Computed values

r2SCAN+SOC gives a Sc substitutional on Ti (ScTi) in intermetallic MgTiCu4In2 (P4/mmm) (site fraction 1/4) a density of states within about 0.4 eV of the Fermi energy of 0.329 states/eV per atom.
optB86b-vdW predicts that As substituting for Te in Pd2MnTe4 (I41/amd) (1 in 16) has a density of states within about 0.4 eV of the Fermi energy of 0.644 states/eV per atom, a spin polarization around the Fermi energy of -13.25 %, a total spin moment m_s of the cell of 9.499 μ_B and a maximum site-projected spin moment of 2.962 μ_B.
DFT (LDA) gives a neutral vacancy on the Ti sublattice (VTi) (site 2 of 2) in Zr4Ti3N7 (zirconium titanium nitride) (P-1) (28-atom supercell) a density of states within about 0.4 eV of the Fermi energy of 0.318 states/eV per atom.
r2SCAN+rVV10 predicts that a Zn substitutional on Pd (ZnPd) in YPdAs2 (yttrium palladium arsenide) (C2/m) (site fraction 1/8) (remark: doubtful: the cells may differ in a second way, such as a distortion that only some of them made, so their differences needn't come from the stated change) has a density of states within about 0.4 eV of the Fermi energy of 0.550 states/eV per atom.
BEEF-vdW predicts that intermetallic LuAg4 (C2/m) has a density of states within about 0.4 eV of the Fermi energy of 0.309 states/eV per atom.
hybrid DFT (HSE06) predicts that Ag substituting for Zn (next to 3 Au, 4 Pt and 5 Zn) in Pt2AuZn6 (C2/m) (1 in 24) has a density of states within about 0.4 eV of the Fermi energy of 0.225 states/eV per atom.
HSE12s gives Mg3ZrPt2 (Pmc21) a density of states within about 0.4 eV of the Fermi energy of 0.432 states/eV per atom.
TM gives a neutral vacancy on the Ga sublattice (VGa) (site 3 of 3) in intermetallic Ca4MgGa3 (P4/mmm) (32-atom supercell) a density of states within about 0.4 eV of the Fermi energy of 0.544 states/eV per atom.
BEEF-vdW predicts that a neutral N interstitial (N_i) in Ge1 In1 N2 Zr4 (P-6m2) (32-atom supercell) has a density of states within about 0.4 eV of the Fermi energy of 0.431 states/eV per atom.
hybrid DFT (HSE06) predicts that Pt substituting for Pd in PdAu4Al (Amm2) (1 in 6) has a density of states within about 0.4 eV of the Fermi energy of 0.278 states/eV per atom.
DFT (PBEsol) predicts that Cd substituting for Mg in MgYAu2 (Fm-3m) (1 in 8) has a density of states within about 0.4 eV of the Fermi energy of 0.518 states/eV per atom.
DFT (r2SCAN) predicts that Bi substituting for Ga (site 1 of 3) in FeGa (R-3m) (1 in 13) has a density of states within about 0.4 eV of the Fermi energy of 0.499 states/eV per atom, a spin polarization around the Fermi energy of -56.28 %, a total spin moment m_s of the cell of 29.23 μ_B and a maximum site-projected spin moment of 2.605 μ_B.
DFT (r2SCAN) gives intermetallic PtPd8 (I4/mmm) a density of states within about 0.4 eV of the Fermi energy of 1.687 states/eV per atom.
rev-vdW-DF2 predicts that Sb substituting for As (site 2 of 2) in La8As5P (I-4) (20% Sb) has a density of states within about 0.4 eV of the Fermi energy of 0.810 states/eV per atom.
DFT (r2SCAN) predicts that ScTe2 (scandium telluride) (C2/m) has a density of states within about 0.4 eV of the Fermi energy of 0.330 states/eV per atom.
DFT (r2SCAN) gives neutral O at an interstitial site (O_i) in intermetallic Hf3Rh4In (R-3m) (32-atom supercell) a density of states within about 0.4 eV of the Fermi energy of 0.587 states/eV per atom.
DFT (PBEsol) predicts that Zr4AuC2As (P-6m2) has a density of states within about 0.4 eV of the Fermi energy of 0.540 states/eV per atom.
DFT (LDA) predicts that a Hf substitutional on Zr (HfZr) (site 3 of 3) in C1 N1 Nb1 Zr1 (P3m1) (Hf doping level: 16.7%) has a density of states within about 0.4 eV of the Fermi energy of 0.291 states/eV per atom.
DFT (PBEsol) gives a Fe substitutional (FeAg) in 2H-Ag (site fraction 1/36) a density of states within about 0.4 eV of the Fermi energy of 0.381 states/eV per atom, a spin polarization around the Fermi energy of -24.11 % and a maximum site-projected spin moment of 3.164 μ_B.
r2SCAN+rVV10 gives a Ge substitutional on Sn (GeSn) (site 2 of 4) in ordered SnS1.5Te0.5 (Pm) (site fraction 1/8) a density of states within about 0.4 eV of the Fermi energy of 0.170 states/eV per atom.
DFT (r2SCAN) predicts that a Pb substitutional on Ru (PbRu) in Ba3ZrRu2O9 (barium zirconium ruthenium oxide) (P63/mmc) (site fraction 1/4) has a density of states within about 0.4 eV of the Fermi energy of 0.438 states/eV per atom.
vdW-DF2 predicts that Ti6O (titanium oxide) (C2/m) has a density of states within about 0.4 eV of the Fermi energy of 0.973 states/eV per atom.
DFT (PBEsol) gives a Ta substitutional on Y (TaY) (site 2 of 2) in intermetallic Y3Zn2Ga4 (C2/m) (site fraction 1/9) a density of states within about 0.4 eV of the Fermi energy of 0.467 states/eV per atom.
DFT (r2SCAN) predicts that a neutral Ba vacancy in Ba2Au3InGa4 (P-4m2) (30-atom cell) has a density of states within about 0.4 eV of the Fermi energy of 0.484 states/eV per atom.